compound	symmetry	case	method	remark	result
orthorhombic AgAsS	Pnma, orthorhombic	-	r2SCAN with spin–orbit coupling	The undoped crystal's own electrons and holes change the coefficient by 10 μV/K or more up to 10¹⁸ per cm³ at 300 K, up to 10¹⁹ at 600 K and up to 10²⁰ at 900 K, and the second set's often at heavier doping and lower temperature too. Those values, of which some even have their sign reversed, hang on the gap, and on giving electrons and holes the same relaxation time. r2SCAN usually makes a gap too narrow. HSE06 gives these bands a gap of 0.60 eV	c-axis Seebeck coefficient α_c (undoped, T = 300 K) 4 uV/K
Ba4Sb6O19	I23	La on Ba's site, in the growth that favours it most	r2SCAN with HSE06 band edges	further charges may be stable	E_f(q = +1, E_F = E_VBM) -1.36 eV; E_f(q = 0, E_F = E_VBM) 1.37 eV
trigonal Sr2Zn2O2TeS	P3m1, trigonal	-	HSE06 with spin–orbit coupling	-	Seebeck coefficient at zero doping and 600 K with 1/τ(E) ∝ DOS(E) -498 uV/K
LaV2O6(IO3)	Pbcm	La on V's site, site 4c at 0.47 0.25 0	r2SCAN with HSE06 band edges	-	charge-state transition level (2+/+) referenced to the VBM 1.01 eV; charge-state transition level (2+/+) under the CBM 2.94 eV